Computed values

When IrYTe (space group F-43m) is calculated with r2SCAN, the heat of formation is -1.01 eV per atom.
When PtPdBr4 (space group C2/c) is calculated with HSE06+D3, the heat of formation is -0.35 eV per atom.
When Ba5Ge2Bi (space group I4/mcm) is calculated with r2SCAN, the heat of formation is -0.83 eV per atom.
When ZrMgS2 (space group R-3m) (without spin polarization) is calculated with r2SCAN, the heat of formation is -1.57 eV per atom.
We ran r2SCAN on RhLa (space group Pm-3m) and found that its heat of formation is -0.66 eV per atom. As measured, RhLa (Cmcm) has a formation enthalpy of -113 kJ/mol, or -0.584 eV/atom (298 K, high temperature calorimetry).
When AgAsSe2 (space group P21/c) is calculated with r2SCAN, the heat of formation is -0.12 eV per atom. Experimentally, AgAsSe2 (phase not stated) has a formation enthalpy of -54.4 kJ/mol (298 K, EMF).
When Fe2Ge (space group Cmcm) is calculated with r2SCAN, the heat of formation is 0.06 eV per atom.
When α-samarium sesquisulfide is calculated with PBE, the heat of formation is -2.08 eV per atom. When Sm2S3 (phase not stated) is measured, the formation enthalpy is -1058 kJ/mol (298.15 K).